First-principles data

1. hydroxylated wurtzite ZnO(0001), with 5.6 bridging OH per nm², Si atom (in SiH3; bonded to 3 H, and to O of the surface) of the adsorbed product of the step O-H* + SiH3(NiPr2) → O-SiH3* + HNiPr2, coverage 0.92 per nm²: r²SCAN on r²SCAN+rVV10 geometries (remark: the slab has an unscreened polarization field; the product may have lower forms) Bader charge of Si (ground state) 2.78 e, Bader charge of Si (with the core hole, counting its charge) 2.17 e, adsorbate's gain of Bader electrons with the core hole (which overstates the charge transfer) 0.33
2. gaseous Te(tBu)Cl⁺, doublet, cation of: (tert-butyl)chlorotellurium: ωB97X-D3(BJ) zero-point energy 3.348 eV
3. a Si dangling bond (backed by two Si and one O) near the interface of HfSiO4 on Si(001), 0.7 Å into the Si from interface 1, the upper (001) face of Si against HfSiO4, total charge 0, reaction: Si• + H2O → Si-OH + H: LC-ωPBE (remark: one path at one site in one model; the released atom ends up bonded, not free; more than one step, with one saddle converged; not checked against measurements) reverse barrier 1.33 eV
4. amorphous In-Ga oxide (In:Ga = 1:2), O atom (bonded to 1 In and 2 Ga at 1.82 to 2.11 Å), defect-free, quenched sample 4: r²SCAN with semicore states (remark: such values missed their lab check; a learned potential made the glass) quadrupole coupling C_Q of ¹⁷O 5.65 MHz
5. Ti solute at the Σ5(210)[001] STGB in fcc Al, most energetically favourable site, 1 impurity atom per 0.89 nm²: r2SCAN (remark: may depend on the cell's size) shortest Ti-Al distance from the solute 2.73 Å, Bader charge of the Ti solute 0.91 e, Voronoi volume of the Ti solute 15.7 Å³
6. zinc-blende GaP (F-43m), Te_P–Si_Ga, charge +1, spin 1/2, about C3v symmetry, nucleus: P with 1 Si at 2.24 Å and 3 Ga at 2.37 to 2.39 Å, 2.24 Å from the atom with the most spin, mean of 3 alike: HSE06 (remark: this charge is never the stable one; the isotropic part lacks core polarization) principal ³¹P hyperfine value (smallest in size) 192 MHz, principal ³¹P hyperfine value (middle in size) 193 MHz, principal ³¹P hyperfine value (largest in size) 209 MHz
7. reaction 5/2 W(s) + CH3CH2I(g) → 1/2 WI2(s) + 2 WC(s) + 5/2 H2(g): optB88-vdW//rev-vdW-DF2 (remark: not checked against measurements) electronic reaction energy -0.78 eV, reaction free energy with each gas at 1 bar (200 °C) -1.81 eV, reaction free energy with each gas at 1 bar (300 °C) -1.93 eV, reaction free energy with each gas at 1 bar (400 °C) -2.04 eV
8. Ni₂Si (Pnma), B hopping between interstitial positions, fastest direction: [010]: r²SCAN+rVV10 + harmonic transition-state theory on rescaled r²SCAN geometries and vibrations (remark: not checked against measurements; most of the impurity would be trapped at vacancies, so a measured diffusivity would be lower; reaching this path from the most stable site may cost more) log10 of the diffusivity in m²/s (100 °C) -13.9, log10 of the diffusivity in m²/s (400 °C) -10.7, log10 of the diffusivity in m²/s (800 °C) -9.3, activation energy of diffusion (Arrhenius slope at 400 °C) 0.52 eV, log10 of the diffusion prefactor D0 in m²/s (400 °C) -6.8
9. α-Al₂O₃ (R-3c), N_O–Ge_Al, charge -1, spin 1/2, about C1 symmetry, nucleus: O with 3 Al at 1.79 to 1.91 Å, 2.39 Å from the atom with the most spin: HSE06 (remark: this charge is never the stable one) isotropic ¹⁷O hyperfine coupling a -82.9 MHz, axial ¹⁷O hyperfine coupling b (A∥ = a + 2b) -14.1 MHz, quadrupole coupling eQVzz/h of ¹⁷O 2.73 MHz, field-gradient asymmetry η 0.68, net spin on the atom (in its Voronoi cell) 0.095 electrons, net s spin on the atom (in its PAW sphere) 0.009 electrons
10. amorphous Ga-Zn mixed oxide with a molar Ga-to-Zn ratio of 1:1, Zn atom (with a share of the trapped electrons; neighbours O at 2.03, 2.09 and 2.36 Å; nearest metal Zn at 2.40 Å; 2.82 Å from the defect) at an O vacancy holding one H (charge -1; as H on metal; the missing O was bonded to 2 Ga and 2 Zn; nearest metals Ga at 1.7 Å, Zn at 2.1 Å, Ga at 2.3 Å, Zn at 2.4 Å and Zn at 2.8 Å): LAK on r²SCAN geometries (remark: such values missed their lab check; a learned potential made the glass; it may ionize in a larger cell; metals trap two of the electrons) quadrupole coupling C_Q of ⁶⁷Zn 38.8 MHz, field-gradient asymmetry η 0.36
11. wurtzite AlN (P63mc), Ca on Al's site next to Ge on Al's site, charge -1, spin 1/2, about C1 symmetry, nucleus: Al with 4 N at 1.83 to 1.90 Å, 3.27 Å from the atom with the most spin: r²SCAN on HSE06 geometries (remark: this charge is never the stable one) quadrupole coupling eQVzz/h of ²⁷Al -4.07 MHz, net spin on the atom (in its Voronoi cell) 0.016 electrons
12. 4H-SiC(000-1) terminated by one H per top-layer C atom, after adsorption of 8.1 H nm⁻², reaction H(g) → H(surface), simulation cell with a 0.98 nm² cross-section parallel to the surface: rev-vdW-DF2//r²SCAN+rVV10 (remark: r2SCAN+rVV10 missed its lab check on metals; a rebuilt layer, which a real surface needn't reach; on the hexagonally stacked one of this polytype's two terraces) mean reaction energy (from zero up to this coverage) -2.27 eV
13. bare Ge(100), with buckled dimers (p(2×2)), N atom (bonded to H and 2 C) of intact adsorbed pyrrole, coverage 0.78 per nm²: r²SCAN on r²SCAN+rVV10 geometries Bader charge of N (ground state) -1.34 e
14. Si-I, S_Si–Bi_Si, M_tot = 0 μ_B at q = +1, M_tot = 1 μ_B at q = 0: HISS (remark: it has rearranged away from the named sites; such barriers missed their lab check, and real ones can be far lower) Marcus capture barrier (electron capture at charge +1) 0.02 eV
15. reaction Hf(cyclo[CCHCHCHCH])Cp(NH)Cl* → Hf(cyclo[CCHCHCHCH])Cp(NH)* + Cl* on Hf/N-terminated HfN(100): harmonic transition-state theory on rev-vdW-DF2 (remark: this method missed its lab check on barriers) log10 of the forward rate constant in s⁻¹ (200 °C) 1.7, log10 of the forward rate constant in s⁻¹ (300 °C) 3.5, log10 of the forward rate constant in s⁻¹ (400 °C) 4.7, log10 of the backward rate constant in s⁻¹ (300 °C, per site at unit coverages) -0.9
16. CH₃CH(CH₃)OH* dissociation to CH₃C(CH₃)OH* + H* on O/Ru(0001) with 9.8 O atoms/nm², 1.02 nm² of surface per periodic cell: harmonic transition-state theory on r²SCAN+rVV10//rev-vdW-DF2 (remark: the same calculation in rev-vdW-DF2 missed its lab check on clean surfaces' barriers; the barrier may be too high, as the path starts above the reactants' lowest state; the barrier may be too low, as DFT didn't follow the whole path; may be too fast, as any rise to the separated fragments isn't counted) log10 of the forward rate constant in s⁻¹ (200 °C) -2.2, log10 of the forward rate constant in s⁻¹ (300 °C) 0.5, log10 of the forward rate constant in s⁻¹ (400 °C) 2.4, log10 of the reaction probability per collision from the gas (300 °C, if the layer doesn't block it) -3.7
17. low-cristobalite SiO₂(101) with 4.9 Si–CH₃ per square nanometre, etch step (*O)3Si(CH3) + HF(g) + H2O(g) → (*O)3SiF + CH4(g) + H2O(g) (HF replacing CH3, with H2O as the proton's relay), computational cell spanning 1.63 nm² in the surface plane: r²SCAN+rVV10 highest occupied level of the slab (before the step, relative to vacuum) -7.32 eV, lowest unoccupied level of the slab (before the step, relative to vacuum) -0.65 eV, change in the cell's outward dipole (at the transition state, from the surface before the step) 0.13 e Å
18. germanium on the silicon site near the interface of a-SiO₂ on a-InGaZnO₄, site in the amorphous SiO₂ film, 0.2 Å off interface 2, CN = 4 (O): HSE06 (remark: one site in one model; shallow levels aren't counted) stable charge across the gap of amorphous InGaZnO4 0.00 e
19. AlAs (F-43m), Al-site As in the core of the 30° Al-core Shockley partial, Burgers vector 1/6⟨112⟩, line along ⟨110⟩, glide plane (111), core structure: glide set, with its core atoms paired along the line, one defect per 16.1 Å of line: r2SCAN (remark: this method missed its lab check in Si; includes the potential of a charged line, which depends on the cell) binding energy to the dislocation (positive if they attract, Fermi level at mid-gap, charge +2 at the core and +1 in the bulk) 1.70 eV, binding energy to the dislocation (positive if they attract, charge +2) 2.22 eV, binding energy to the dislocation (positive if they attract, charge +1) 1.72 eV
20. amorphous In-Ga oxide (In:Ga = 1:5), O atom (bonded to 1 In and 2 Ga at 1.84 to 2.14 Å) (the lower in coupling of 2 such), defect-free, quenched sample 3: r²SCAN with semicore states (remark: such values missed their lab check; a learned potential made the glass) quadrupole coupling C_Q of ¹⁷O 4.53 MHz
21. added Ag atom in a-HfO₂, q = +2 e, Fermi level in mid-gap, arithmetic mean over the global-minimum sites of the cells: DD-PBE0 on r²SCAN geometries (remark: not checked against measurements; a learned potential made the glass; charge or spin leaves the guest in some cells; the glass settled further in some cells) solution energy (against a free Ag atom) 0.87 eV
22. Al₃Hf (I4/mmm), V_Al–Cᵢ, vacancy on the 4d Al site, in a hole beside the vacant site, D022 structure: PBEsol (remark: not checked against measurements) formation energy relative to that of C's most stable site (extreme Al-rich limit, where a native defect costs no energy) 2.53 eV, formation energy relative to that of C's most stable site (extreme Hf-rich limit, where a native defect costs no energy) 1.79 eV, formation energy relative to that of C's most stable site (chemical potentials midway between their two extremes) 2.16 eV
23. amorphous indium gallium zinc oxide with an atomic ratio of In:Ga:Zn = 2:1:3, metal with a share of the trapped electrons at interstitial H (charge -1; with two electrons trapped on metals): HSE06 ΔSCF on r²SCAN geometries (remark: not checked against measurements; a learned potential made the glass; some sites may ionize in a larger cell; most sites include a lasting rearrangement of the glass; most sites are probably less stable than at charge +1) scatter (1σ) of the core-level Ga 2p binding-energy shift (over 5 sites where that is Ga) 0.22 eV
24. bixbyite In₂O₃ (Ia-3), Ti_In–C_O, charge +2, spin 1/2, on the In site with 6 O at a mean 2.19 Å, about C1 symmetry, nucleus: Ti with 5 O at 1.97 to 2.07 Å and 1 C at 1.99 Å, part of the defect, 1.99 Å from the atom with the most spin: PBEsol on HSE06 geometries (remark: transition-metal guests' couplings missed their lab check) isotropic ⁴⁷Ti hyperfine coupling a 3.99 MHz, axial ⁴⁷Ti hyperfine coupling b (A∥ = a + 2b) 1.32 MHz